DFT results

According to HSE, Ga2SiGeO6 [P31m] (pressure: 12 GPa) has a computed E_g (direct) of 5.554 eV and a reciprocal of the direction-averaged inverse hole effective mass of 0.892 m₀. According to DD-PBE0, Zn2HgCdS4 [I-42m] (uniaxial strain ε = +2% along [001]) has a computed E_g (direct) of 1.830 eV. According to r²SCAN+SOC, SnZn2Ba2 [C2/c] has a mean density of states in a window of roughly ±0.2 eV centred on E_F of 0.598 states/eV per atom. At the r²SCAN level, Al2Ag5Y [I4/mmm] shows a ρ of 7.794 g/cm3, a mean nearest-neighbour distance of 2.772 angstrom, a unit-cell edge length a of 4.702 angstrom, a unit cell dimension c of 13.15 angstrom and an Ag-site bond distance averaged over the first neighbor shell of 3.025 angstrom. According to MS2, ZnPtCoTi [F-43m] (with the lattice vectors of TiCoNiZn) has a total magnetic moment per atom of 0.3 μB per atom. According to r²SCAN+D3(BJ), Pt2TaHfS8 [P2/m] has a mean density of states in a window of roughly ±0.4 eV centred on E_F of 0.373 states/eV per atom. At the GGA-PBEsol level, Ge7C [Pmm2] (biaxial ε_∥ = +3%, (010) plane) shows a mean density of states in a window of roughly ±0.2 eV centred on E_F of 0.100 states/eV per atom, an energy difference ΔE with respect to the unstrained lattice of 18.34 meV/atom and an average in-plane normal stress (+ tensile, − compressive) of 4.760 GPa. At the HSE level, SnTi8GeN4O2 [Imm2] (biaxial ε_∥ = -2.4%, (001) plane) shows a computed E_g of 0.0 eV. According to HSE06+D3(BJ), OF2 (oxygen difluoride) [Pnma] (pressure: 4 GPa) has a computed E_g (direct) of 5.150 eV. According to GGA-PBEsol, Sr2Pd4As3Pb [P-4m2] (biaxial ε_∥ = -2.25%, (110) plane) has a cell volume per atom of 20 Å^3/atom. According to r²SCAN+SOC, Al5GaInSb7 [R3m] (remark: doubtful: it includes the strain energy of another functional's geometry) has a formation enthalpy of -0.2 eV per atom. According to WC, CsRbK2Sr4Bi4 [I4mm] has a computed E_g of 0.7 eV. According to GGA-PBEsol, AlCuAg2Sc4 [R-3m] has an elastic stiffness constant C33 of 169.1 GPa, an elastic stiffness constant C44 of 32.67 GPa, a Hill-averaged Poisson ratio of 0.327, a v_L (polycrystal) of 5.054 km s⁻¹, a polycrystalline transverse sound velocity of 2.560 km s⁻¹ and a Debye temperature Θ_D from the average sound velocity of 322.2 K. According to GGA-PBEsol, Ru2ScZr2Mg [I4mm] has a formation enthalpy of -0.4 eV per atom. According to HISS, CaCd [Pnma] has a bulk modulus B of 29 GPa. According to HSE, Pb2TiO4 [I4/mmm] (at 9 GPa) has a cell volume per atom of 13 Å^3/atom. According to rSCAN, Cu7Ge [Fm-3m] (remark: doubtful) has a mean density of states in a window of roughly ±0.2 eV centred on E_F of 0.266 states/eV per atom. According to rev-vdW-DF2, SiSe2 (silicon diselenide) [Ibam] (uniaxial strain ε = +0.75% along [100]) (remark: doubtful: it relaxed to a cell whose proportions differ from the given one's by over 8%) has an average electron effective mass of 0.58 m₀. At the HSE level, Mo2Sc2BC2 [P1] shows a cell volume per atom of 13 Å^3/atom. At the WC level, Pt3Ni [P4/nmm] shows a computed E_g of 0.0 eV. At the GGA-PBEsol level, Au3Ag2MgSr [C2] (with the lattice vectors of CaMgAg2Au3) shows a bulk modulus B of 107 GPa. According to r²SCAN, La4RhAg3 [Pmm2] (-1.5% biaxial strain in the (100) plane) has a unit-cell edge length a of 4.160 angstrom, a lattice parameter b of 4.822 angstrom, a unit cell dimension c of 10.90 angstrom, a ρ of 7.460 g/cm3, a mean nearest-neighbour distance of 2.926 angstrom and a smallest first-neighbour distance of lanthanum of 2.580 angstrom. According to HSE, Co2AgSb4 [R-3m] has an elastic stiffness constant C33 of 116.2 GPa, an elastic stiffness constant C44 of 34.39 GPa, a Hill-averaged Poisson ratio of 0.363, a v_L (polycrystal) of 3.973 km s⁻¹, a polycrystalline transverse sound velocity of 1.843 km s⁻¹ and a Debye temperature Θ_D from the average sound velocity of 228.2 K. At the optB88-vdW level, GaMgSiN3 [Cc] (biaxial ε_∥ = +1%, (001) plane) shows a computed E_g of 3.6 eV. At the r²SCAN level, Cr2OSeBr2 [Pmmn] (pressure: 1 GPa) shows a total magnetic moment per atom of 1.0 μB per atom. At the SevenNet-0+D3(BJ) (machine-learned potential) level, SnSi5N8 [F-43m] shows a bulk modulus B of 307 GPa. According to SCAN+rVV10, MnCuRbTe2 [I-4m2] (uniaxial strain ε = -2.4% along [001]) has a total magnetic moment per atom of 1.0 μB per atom. According to HSE, V2MgP2O10 [C2/m] has a computed E_g of 3.7 eV. According to EAM (force field), W2TiTa [Pm-3m] has a bulk modulus B of 217 GPa. According to HSE, C11b AlCr2 [I4/mmm] (uniaxial strain ε = -1% along [100]) has a computed E_g of 0.0 eV. According to MACE-MPA-0 (machine-learned potential), Pb7S5Se2 [C2/m] has a formation enthalpy of -0.6 eV per atom. At the GGA-PBEsol level, Ni2CuSrF8 [Cmmm] shows a largest single-site spin moment (m_max) of 1.602 μ_B.